DFT results

Crystal, Space group, Case, Theory, Remark, Electrical resistivity in the T → 0 limit [uOhm cm], ρ_res/c (c = defect concentration) [μΩ cm per % of sites]
Si2Ti, "Fddd, #70", "argon atoms randomly occupying silicon lattice sites, Si-site fraction 4%, overall site fraction 2.9/100, no phonons, direction-averaged", r²SCAN + Kubo-Greenwood on PBEsol geometries, -, 81.6, 29
Ta, Im-3m, "randomly placed Ar atoms on Ta sites, 6.0 per 100 lattice sites, atoms at rest, averaged over directions", PBEsol + Kubo-Greenwood, many defects may have changed form on relaxing, 44.3, 7.4